## V_O + Cl near the interface of a-HfO2 on a-SiO2, d_int = 2.7 Å (in a-HfO2, from interface #1)
hybrid DFT (HSE06) results
remark: one site in one model; a metastable level; involves a charge at which the stack's own anions bond to each other; this method missed its lab check
transition level above valence band of amorphous HfO2 (+3/+2): 1.04 eV